With mTASK, we obtain for Sr4Al2Ge2AsP in Pm a median optical transition energy of 3.838 eV. With r²SCAN, we obtain for LiAg2Cl3 in Cmmm a hole eff. mass (directional harmonic avg.) of 0.708 m0, a median optical transition energy of 8.753 eV and a total-energy difference E − E(ordered I4/mmm) of 1.332 meV/atom.